Calculated properties

With r²SCAN, we obtain for tetragonal Pd₅Zn₂In (I4/mmm) a bulk modulus of 160 GPa.
Calculations on stannite Cu₂ZnSiS₄ (I-42m) with r²SCAN yield a bulk modulus of 88 GPa.
With r2SCAN+rVV10, we obtain for orthorhombic Cs₃TaS₄ (Pnma) a bulk modulus of 19 GPa.
With r²SCAN, we obtain for triclinic BaAgF₆ (P-1) a bulk modulus of 42 GPa.
Calculations on tetragonal V₆Au₂CN (P4/mmm) with r²SCAN yield a bulk modulus of 192 GPa.
Calculations on orthorhombic Nb₂NiSi₂ (Immm) with r²SCAN yield a bulk modulus of 216 GPa.
Calculations on orthorhombic LaScNi₂Si₄ (Amm2) with r²SCAN yield a bulk modulus of 125 GPa.
Calculations on tetragonal GeMoO₄ (I4₁md) with r2SCAN+U yield a bulk modulus of 247 GPa.